DFT results

PET-OMat-S (machine-learned potential) run on InSnBi [I4mm], (100) surface, 9.0 Å film finished: surface formation energy = 0.3 J m-2
HSE06 run on (10-10) NiAuSn6 surface [#148], 9.2 Å thick layer finished: WF = 4.1 eV
GGA-PBEsol run on Ba2V2O5 [P4/mmm], neutral V vacancy, 36-atom cell, from the pure elements (remark: doubtful: the cells may be in different spin or electronic states, so their differences needn't come from the stated change) finished: formation enthalpy = 1.6 eV
HISS run on (100) Hg3Zn2Te5 surface [#5], 5.0 Å thick layer finished: valence band maximum below the vacuum level = 5.8 eV
r²SCAN run on (100) Pd3Sn surface [#139], 6.1 Å thick layer finished: D(E) averaged from about 0.2 eV below to about 0.2 eV above EF = 0.376 states/eV per atom
optB88-vdW run on ScVSb [Pnma], (001) surface, 12.6 Å film finished: D(E) averaged from about 0.2 eV below to about 0.2 eV above EF = 0.862 states/eV per atom
LDA run on InBi [P4/nmm], Al substituting for In, 1 in 16 finished: D(E) averaged from about 0.4 eV below to about 0.4 eV above EF = 0.357 states/eV per atom
r2SCAN+SOC run on (010) TaPd2 surface [#71], 9.6 Å thick layer finished: calculated band gap = 0.0 eV
LDA+U+SOC run on CuSiO3 [#51] (remark: not the ground state) finished: maximum site-projected spin moment = 0.678 Bohr magnetons, maximum absolute site-resolved orbital moment m_orb = 0.046 Bohr magnetons
PBEsol+SOC run on (100) ZrTa2C surface [#65], 9.6 Å thick layer finished: D(E) averaged from about 0.2 eV below to about 0.2 eV above EF = 0.778 states/eV per atom
HSE06 run on Cu2HfSe3 [#12] finished: ΔHf = -0.9 eV atom⁻¹
GGA-PBEsol run on Pd9Au2Ag [#123], neutral vacant Au site, 24-atom simulation cell finished: D(E) averaged from about 0.4 eV below to about 0.4 eV above EF = 1.202 states/eV per atom
HSE06 run on Cd2ZnSeTe2 [Cm], (010) surface, 8.8 Å film finished: surface formation energy = 0.3 J m-2
GGA-PBEsol run on In2Al5P2As5 [#8], neutral P-on-As antisite defect (site 3 of 5), 42-atom supercell, elemental reference states finished: formation enthalpy = -0.2 eV
r²SCAN run on YCu3Al2 [#63], La replacing Y, substituted fraction x = 1/4 finished: cell length a = 9.564 angstrom, unit cell dimension b = 8.032 angstrom, length of lattice vector c = 5.179 angstrom, doped-site bond distance d_avg, averaged over the 19 nearest neighbours = 3.364 angstrom, change in cell volume per atom = 1.875 %
GGA-PBEsol run on Mn3WFe2B4 [#38] finished: calculated density = 9.289 g/cm^3, mean NN distance = 2.030 angstrom, cell length a = 3.041 angstrom, unit cell dimension b = 7.653 angstrom, length of lattice vector c = 7.736 angstrom, average distance d_avg from Mn to the 6 nearest atoms = 2.193 angstrom
r²SCAN run on Hf3Si2 [P4/mbm], Ga substituting for Hf (4-fold site), 1 in 18 finished: D(E) averaged from about 0.4 eV below to about 0.4 eV above EF = 0.517 states/eV per atom
LDA run on (110) CoCu2Al4 surface [#12], 7.9 Å thick layer finished: calculated band gap = 0.0 eV
r2SCAN+rVV10 run on Mo4S2TeSe5 [#6] finished: harmonic mean of the directional hole effective masses = 1.010 m_0, G_Hill = 34.66 GPa, VRH Young's modulus = 84.32 GPa, mixing energy relative to Mo2STe3 and Mo2SSe3 in the Pmn21 structure = 7.774 meV/atom, isotropic Poisson ratio (VRH) = 0.216
GGA-PBEsol run on zincblende CdTe [#216], Sr replacing Cd, substituted fraction x = 1/16 finished: cell length a = 6.542 angstrom, doped-site bond distance d_avg, averaged over the 4 nearest neighbours = 3.132 angstrom, change in cell volume per atom = 2.484 %
GGA-PBEsol run on BaSeS [#9] finished: calculated density = 4.561 g/cm^3, mean NN distance = 2.575 angstrom, cell length a = 9.307 angstrom, unit cell dimension b = 4.794 angstrom, length of lattice vector c = 9.128 angstrom, angle β between the conventional lattice vectors a and c = 117.4 degrees
HSE06 run on Mg4WTe3O16 [C2] finished: average distance d_avg from W to the 6 nearest atoms = 1.942 angstrom, average distance d_avg from Te to the 6 nearest atoms = 1.931 angstrom
BEEF-vdW run on (0001) Fe3As surface [#194], 8.4 Å thick layer finished: WF = 4.5 eV
r2SCAN+SOC run on (010) Rb2ZrCl4Br2 surface [#12], 3.6 Å thick layer finished: surface formation energy = 0.1 J m-2
r2SCAN+rVV10 run on RuBr3 [P63/mcm], neutral Br vacancy, 24-atom cell finished: D(E) averaged from about 0.4 eV below to about 0.4 eV above EF = 0.707 states/eV per atom
GGA-PBEsol run on (100) RbCaSb surface [#129], 13.3 Å thick layer finished: electron affinity = 2.5 eV
HSE06 run on InBiSe2 [#160] finished: calculated max. energy gap near EF = 0.844 eV, calculated E_LUMO − E_HOMO = 0.844 eV
optB86b-vdW run on (010) SnSiGe2 surface [#26], H-terminated 7.1 Å slab (remark: doubtful: it includes the strain energy of another functional's geometry) finished: surface energy referenced to the bulk and molecular H2 = 0.558 J m-2
TM run on CaMg5Sn6, (010) slab, ~14 Å thick ({110} of the parent tetragonal lattice), outermost Mg replaced by Ag (remark: doubtful) finished: D(E) averaged from about 0.2 eV below to about 0.2 eV above EF = 0.408 states/eV per atom
SCAN+rVV10 run on Ba3NiS4 [R-3c] finished: maximum site-projected spin moment = 1.141 Bohr magnetons
r2SCAN+D3(BJ) run on Ti3AlN [#63] finished: atomic volume = 14 Å3/atom
r2SCAN+rVV10 run on Co3CuAl4 [#10] finished: ΔHf = -0.3 eV atom⁻¹